Computed values

Task: estimate the r2SCAN result for Y2Pd [Pnma].
Answer: mean net atomic charge of Y from Bader analysis 1.38 e and mean net atomic charge of Pd from Bader analysis -2.77 e

Q: What does r2SCAN give for MnPd4Cu2Te [R-3m]?
A: The mean net atomic charge of Mn from Bader analysis is 0.94 e, the mean net atomic charge of Pd from Bader analysis is -0.37 e, the mean net atomic charge of Cu from Bader analysis is 0.19 e and the mean net atomic charge of Te from Bader analysis is 0.19 e.

Task: estimate the r2SCAN+U result for V4O7F5 [P1].
Answer: mean net atomic charge of V from Bader analysis 2.38 e, mean net atomic charge of O from Bader analysis -0.87 e and mean net atomic charge of F from Bader analysis -0.69 e

Task: estimate the r2SCAN result for Hf2Pt9Al [P4/mmm].
Answer: mean net atomic charge of Hf from Bader analysis 2.00 e, mean net atomic charge of Pt from Bader analysis -0.68 e and mean net atomic charge of Al from Bader analysis 2.09 e

Q: What does r2SCAN give for Mg3Zn2Ga [P4/mmm]?
A: The mean net atomic charge of Mg from Bader analysis is 1.54 e, the mean net atomic charge of Zn from Bader analysis is -1.55 e and the mean net atomic charge of Ga from Bader analysis is -1.53 e.

Task: estimate the r2SCAN result for Fe2TiAl [P4/mmm].
Answer: mean net atomic charge of Fe from Bader analysis -1.29 e, mean net atomic charge of Ti from Bader analysis 1.23 e and mean net atomic charge of Al from Bader analysis 1.35 e

Task: estimate the r2SCAN result for LaOs2B2 [Fddd].
Answer: mean net atomic charge of La from Bader analysis 1.60 e, mean net atomic charge of Os from Bader analysis -0.55 e and mean net atomic charge of B from Bader analysis -0.25 e

Q: What does r2SCAN give for SrCu7Zn5 [Imm2]?
A: The mean net atomic charge of Sr from Bader analysis is 1.35 e, the mean net atomic charge of Cu from Bader analysis is -0.17 e and the mean net atomic charge of Zn from Bader analysis is -0.04 e.

Q: What does r2SCAN give for HfNiPdZn [F-43m]?
A: The mean net atomic charge of Hf from Bader analysis is 1.70 e, the mean net atomic charge of Ni from Bader analysis is -0.70 e, the mean net atomic charge of Pd from Bader analysis is -1.11 e and the mean net atomic charge of Zn from Bader analysis is 0.11 e.

Q: What does r2SCAN+rVV10 give for PdS2Cl6 [P-1]?
A: The mean net atomic charge of Pd from Bader analysis is 0.58 e, the mean net atomic charge of S from Bader analysis is 0.53 e and the mean net atomic charge of Cl from Bader analysis is -0.27 e.

Task: estimate the r2SCAN result for Y4Si3 [I-43d].
Answer: mean net atomic charge of Y from Bader analysis 1.61 e and mean net atomic charge of Si from Bader analysis -2.15 e

Task: estimate the r2SCAN result for TiVN2 [P4/mmm].
Answer: mean net atomic charge of Ti from Bader analysis 1.91 e, mean net atomic charge of V from Bader analysis 1.63 e and mean net atomic charge of N from Bader analysis -1.77 e

Task: estimate the r2SCAN result for CsHgIrF6 [P312].
Answer: mean net atomic charge of Cs from Bader analysis 0.96 e, mean net atomic charge of Hg from Bader analysis 1.21 e, mean net atomic charge of Ir from Bader analysis 1.80 e and mean net atomic charge of F from Bader analysis -0.66 e

Task: estimate the r2SCAN+U result for Li4Mn3Cr(PO4)4 [Pm].
Answer: mean net atomic charge of Li from Bader analysis 0.91 e, mean net atomic charge of Mn from Bader analysis 1.60 e, mean net atomic charge of Cr from Bader analysis 1.55 e, mean net atomic charge of P from Bader analysis 3.86 e and mean net atomic charge of O from Bader analysis -1.59 e

Q: What does r2SCAN+U give for Sr3Cu3(PO4)4 [P21/c]?
A: The mean net atomic charge of Sr from Bader analysis is 1.70 e, the mean net atomic charge of Cu from Bader analysis is 1.30 e, the mean net atomic charge of P from Bader analysis is 3.87 e and the mean net atomic charge of O from Bader analysis is -1.53 e.

Task: estimate the r2SCAN+rVV10 result for RbGdZnS3 [Cmcm].
Answer: mean net atomic charge of Rb from Bader analysis 0.83 e, mean net atomic charge of Gd from Bader analysis 1.93 e, mean net atomic charge of Zn from Bader analysis 0.85 e and mean net atomic charge of S from Bader analysis -1.20 e